compound, space group, system, theory, remark, defect formation energy [eV]
YPtPdIn, P63mc, "neutral Pd interstitial, 32-atom cell, from the pure elements", PET-MAD-S 1.6 (machine-learned potential), -, -0.19
As₃Ga₆P₂Sb, "Pmm2, no. 25", "neutral P monovacancy, 24-atom supercell, elemental reference states", DFT-LDA, doubtful: it includes the strain energy of another functional's geometry, 3.22
LaMg₈Zn₄, "I4/mmm, no. 139", "neutral antisite Zn on the La sublattice, 52-atom supercell, elemental reference states", r²SCAN+SOC, doubtful: it includes the strain energy of another functional's geometry, 2.90
Al₇Y₃Zn₄, "P1̄, no. 2", "neutral antisite Y on the Al sublattice (next to 5 Al, 2 Y and 3 Zn), 28-atom supercell, elemental reference states", DFT-LDA, doubtful: it includes the strain energy of another functional's geometry, 0.97
Al₂Co₉V, "P4/mmm, no. 123", "neutral Al monovacancy, 48-atom supercell, elemental reference states", r2SCAN meta-GGA, doubtful, 2.50
AlHO₄Sr₃, "I4/mcm, no. 140", "neutral O monovacancy, 36-atom supercell, elemental reference states", DFT (PBEsol), -, 6.14
Bi₂FInO₄, "C2/m, no. 12", "neutral interstitial O, 24-atom supercell, elemental reference states", r2SCAN meta-GGA, -, 1.97
Ge₄STe₃, "Cm, no. 8", "neutral O at an interstitial site, 32-atom supercell, elemental reference states", r²SCAN+rVV10, -, -0.72
YSc6InN8, C2/m, "neutral In-on-Sc antisite (site 1 of 3), 32-atom cell, from the pure elements", DFT (PBEsol), -, 4.50
AlAs₄In₅P₂, "P3m1, no. 156", "neutral P monovacancy (next to 4 In), 48-atom supercell, elemental reference states", MS1, doubtful: it includes the strain energy of another functional's geometry, 2.42
HfSn3S6Se2, P3m1, "neutral S-on-Sn antisite (site 3 of 3), 36-atom cell, from the pure elements", r²SCAN+D3(BJ), -, 3.45
AgCuGa, "P6̄m2, no. 187", "neutral B at an interstitial site, 36-atom supercell, elemental reference states", SevenNet-0 (machine-learned potential), -, 1.41
CdS₂Zn, "Pmm2, no. 25", "neutral antisite Zn on the Cd sublattice (site 2 of 2), 24-atom supercell, elemental reference states", PBEsol+D3(BJ), doubtful: it includes the strain energy of another functional's geometry, -0.08
Ir₅Ti₆W, "Cmmm, no. 65", "neutral Ir monovacancy (site 2 of 3), 36-atom supercell, elemental reference states", r2SCAN meta-GGA, -, 2.38
Ba2TiTaO6, Fm-3m, "neutral Ba vacancy, 40-atom cell, from the pure elements", r²SCAN+SOC, -, 3.49
Si₁₁Sn, "C222, no. 21", "neutral Si monovacancy (site 4 of 5), Sn-rich case, periodic cell with 24 atoms", DFT (PBEsol), -, 3.11